{"compound": "orthorhombic Hf0.5Zr0.5O2 thin film between (111)-oriented TiN electrodes, with 5.6 additional oxygen atoms per square nanometer", "system": "Hf atom (bonded to 6 O at 2.05 to 2.43 Å and 1 N at 2.09 Å; bonded to the added N; 2.8 Å into the orthorhombic Hf0.5Zr0.5O2 from the electrode's outer plane that the polarization points towards) at N on O's site (1.5 Å outside the electrode's outer plane that the polarization points towards) in a stack", "method": "r2SCAN ΔSCF", "remark": "atoms' shifts narrowly missed their lab check; one small model of the interface; the oxide has a head-to-head domain wall; without the defect, a final state screened by an electron from the metal, up to 1 eV under the poorly screened one; a final state screened by an electron from the metal, up to 1 eV under the poorly screened one; the frozen core made Hf's shifts 21% too large in test molecules", "Hf 4f core-level shift (CLS) referenced to the same atom in the defect-free cell [eV]": -0.44}
{"compound": "amorphous HfO2 on single-layer WS2", "system": "Hf atom (bonded to 6 O at 2.00 to 2.43 Å and 1 Cl at 2.44 Å; bonded to the added Cl; 2.6 Å into the amorphous HfO2 from the interface) at an O dangling bond (backed by two Hf) with Cl in place of the O (charge 0; 1.0 Å into the amorphous HfO2 from the interface) in a stack", "method": "r2SCAN ΔSCF on HSE06+D3(BJ) geometries", "remark": "atoms' shifts narrowly missed their lab check; one small model of the interface; the frozen core made Hf's shifts 21% too large in test molecules", "Hf 4f core-level shift (CLS) referenced to the same atom in the defect-free cell [eV]": -0.11}
{"compound": "hafnon (hafnium(IV) silicate)", "system": "Vac_O–Y_Hf, charge -1, atom: Hf with 7 O at 2.09 to 2.26 Å, 2.3 Å from the defect", "method": "HSE06 ΔSCF on r2SCAN geometries", "remark": "such values missed their lab check, which had only other elements; the frozen core may make Hf's shifts 10 to 20% too large", "Hf 4f core-level shift (CLS) referenced to the ideal bulk crystal [eV]": -0.65}
{"compound": "all-amorphous HfO2-on-In3GaZn2O8 stack", "system": "Hf atom (bonded to 7 O at 2.05 to 2.32 Å; bonded to the added O; 3.2 Å into the amorphous HfO2 from the interface) at interstitial O (charge 0; 2.8 Å into the amorphous HfO2 from the interface) in a stack", "method": "HSE06 ΔSCF", "remark": "atoms' shifts narrowly missed their lab check; one small model of the interface; includes a wider rearrangement of the stack; atoms move off their sites; the frozen core made Hf's shifts 21% too large in test molecules", "core-level shift (CLS) of Hf 4f from its mean binding energy inside the pristine (defect-free) amorphous HfO2 [eV]": 0.43}
{"compound": "hafnium zirconate (HfZrO4)", "space_group": "No. 7", "system": "Vac_O–La_Hf, polar orthorhombic phase, Hf and Zr in alternate (001) planes, charge -3, on the O site with 2 Hf at 2.04 to 2.13 Å and 1 Zr at 2.17 Å, atom: Hf with 6 O at 2.07 to 2.30 Å, 2.1 Å from the defect", "method": "r2SCAN ΔSCF", "remark": "such values missed their lab check, which had only other elements; the frozen core may make Hf's shifts 10 to 20% too large", "Hf 4f core-level shift (CLS) referenced to the ideal bulk crystal [eV]": -1.87, "initial-state component of the hafnium 4f XPS chemical shift, referenced to the defect-free host [eV]": -0.94, "final-state contribution to the Hf 4f core-level shift relative to the perfect crystal [eV]": -0.93}
{"compound": "2H-aluminium nitride", "system": "Li_Al–Hf_Al, charge -1, atom: Hf with 5 N at 1.96 to 2.76 Å, part of the defect", "method": "PBEsol ΔSCF on r2SCAN geometries", "remark": "such values missed their lab check, which had only other elements; the frozen core may make Hf's shifts 10 to 20% too large", "Hf 4f core-level shift with respect to Hf_Al in the +1 charge state [eV]": -1.21}
{"compound": "amorphous HfO2 on monolayer MoS2", "system": "Hf atom (bonded to 5 O at 1.94 to 2.55 Å and 1 S at 2.92 Å; 2.0 Å from the defect's centre; 1.4 Å into the amorphous HfO2 from the interface) at an O dangling bond (backed by two Hf) (charge -1; 1.2 Å into the amorphous HfO2 from the interface) in a stack", "method": "r2SCAN ΔSCF on HSE06+D3(BJ) geometries", "remark": "atoms' shifts narrowly missed their lab check; one small model of the interface; the frozen core made Hf's shifts 21% too large in test molecules", "core-level shift (CLS) of Hf 4f from its mean binding energy inside the pristine (defect-free) amorphous HfO2 [eV]": -0.85}
{"compound": "all-amorphous HfO2-on-In2O3 stack", "system": "Hf atom (bonded to 5 O at 2.03 to 2.37 Å and 1 N at 2.12 Å; bonded to the added N; 0.5 Å into the amorphous HfO2 from the interface) at an O vacancy with added N (charge -1; at the interface) in a stack", "method": "HSE06 ΔSCF", "remark": "atoms' shifts narrowly missed their lab check; one small model of the interface; the frozen core made Hf's shifts 21% too large in test molecules", "core-level shift (CLS) of Hf 4f from its mean binding energy inside the pristine (defect-free) amorphous HfO2 [eV]": -0.75}
{"compound": "baddeleyite (zirconium(IV) oxide)", "system": "Hf_Zr–Ga_Zr, charge -1, atom: Hf with 7 O at 2.04 to 2.25 Å, part of the defect", "method": "PBEsol ΔSCF on r2SCAN geometries", "remark": "such values missed their lab check, which had only other elements; the frozen core may make Hf's shifts 10 to 20% too large", "Hf 4f core-level shift with respect to Hf_Zr in the 0 charge state [eV]": -0.25}
{"compound": "all-amorphous HfO2-on-Al2O3 stack", "system": "Hf atom (bonded to 8 O at 2.06 to 2.54 Å; 2.7 Å from the defect's centre; 3.0 Å into the amorphous HfO2 from the interface) at interstitial H (charge +1; 1.9 Å into the amorphous HfO2 from the interface) in a stack", "method": "r2SCAN ΔSCF on HSE06 geometries", "remark": "atoms' shifts narrowly missed their lab check; one small model of the interface; includes a wider rearrangement of the stack; the frozen core made Hf's shifts 21% too large in test molecules", "core-level shift (CLS) of Hf 4f from its mean binding energy inside the pristine (defect-free) amorphous HfO2 [eV]": 0.43}
{"compound": "all-amorphous HfO2-on-InGa3Zn2O8 stack", "system": "Hf atom (bonded to 6 O at 1.98 to 2.22 Å; 2.0 Å from the defect's centre; at the interface) at an O vacancy with added 2 H (charge +4; 1.0 Å into the amorphous HfO2 from the interface) in a stack", "method": "r2SCAN ΔSCF on HSE06 geometries", "remark": "atoms' shifts narrowly missed their lab check; one small model of the interface; includes a wider rearrangement of the stack; the passivant doesn't stay bonded at the defect; the frozen core made Hf's shifts 21% too large in test molecules", "core-level shift (CLS) of Hf 4f from its mean binding energy inside the pristine (defect-free) amorphous HfO2 [eV]": 0.52}
{"compound": "corundum (aluminum(III) oxide)", "system": "Y_Al–Hf_Al, charge -1, atom: Hf with 6 O at 1.96 to 2.29 Å, part of the defect", "method": "PBEsol ΔSCF on r2SCAN geometries", "remark": "such values missed their lab check, which had only other elements; the frozen core may make Hf's shifts 10 to 20% too large", "Hf 4f core-level shift with respect to Hf_Al in the +1 charge state [eV]": -2.97}